Simulation summary

* Ca₂NiIr₄P₃ (calcium nickel iridium phosphide) (space group No. 115): r2SCAN meta-GGA net magnetization 0.00 μB per atom
* LiTlVI6 (space group C2): r2SCAN+U+rVV10 net magnetization 0.00 μB per atom
* Ca₂NpS₄ (calcium neptunium sulfide) (space group No. 55): r2SCAN meta-GGA net magnetization 0.43 μB per atom
* Mn-Zn compound Mn₂Zn₁₁ (space group No. 217): r2SCAN meta-GGA net magnetization 0.00 μB per atom
* BiZnF₆ (bismuth zinc fluoride) (space group No. 163): r2SCAN meta-GGA net magnetization 0.03 μB per atom
* Ba₂LaUS₆ (barium lanthanum uranium sulfide) (space group No. 14): r2SCAN+rVV10 net magnetization 0.00 μB per atom
* Co-Ir-Pd compound CoIrPd (space group No. 107): r2SCAN meta-GGA net magnetization 1.10 μB per atom
* Nb-V-Mo compound NbV₆Mo₂ (space group No. 12): r2SCAN meta-GGA net magnetization 0.16 μB per atom
* Ba2FeTaO6 (space group Fm-3m): r2SCAN+U net magnetization 0.00 μB per atom
* La-Fe-Sn compound La₆FeSn₂ (space group No. 225): r2SCAN meta-GGA net magnetization 0.00 μB per atom
* Ca₆MnP₅ (calcium manganese phosphide) (space group No. 193): r2SCAN+rVV10 net magnetization 0.33 μB per atom
* Ba5SrCa2 (space group Cmcm): r2SCAN meta-GGA net magnetization 0.00 μB per atom
* Ca2NiRhO6 (space group C2/m): r2SCAN+U net magnetization 0.00 μB per atom
* V-Fe-Pt compound V₂FePt₉ (space group No. 123): r2SCAN meta-GGA net magnetization 0.00 μB per atom
* Mn₂PtSe₆ (manganese platinum selenide) (space group No. 12): r2SCAN+rVV10 net magnetization 0.00 μB per atom
* Ca-Sc-In compound CaSc₅In₃ (space group No. 193): r2SCAN meta-GGA net magnetization 0.20 μB per atom
* YW2Fe10 (space group Immm): r2SCAN meta-GGA net magnetization 1.79 μB per atom
* Mn-Fe compound Mn₁₃Fe₂ (space group No. 2): r2SCAN meta-GGA net magnetization 0.00 μB per atom
* K₅PuO₅ (potassium plutonium oxide) (space group No. 15): r2SCAN+U net magnetization 0.27 μB per atom
* Cu₂CoFe₃(PO₄)₆ (space group No. 1): r2SCAN+U net magnetization 0.19 μB per atom
* Mn-Pd-Bi compound Mn₃Pd₁₂Bi (space group No. 123): r2SCAN meta-GGA net magnetization 0.93 μB per atom
* YZnAl (space group Pnma): r2SCAN meta-GGA net magnetization 0.10 μB per atom
* EuPaN2 (space group R-3m): r2SCAN meta-GGA net magnetization 0.00 μB per atom
* Na₂NbF₆ (sodium niobium fluoride) (space group No. 136): r2SCAN meta-GGA net magnetization 0.11 μB per atom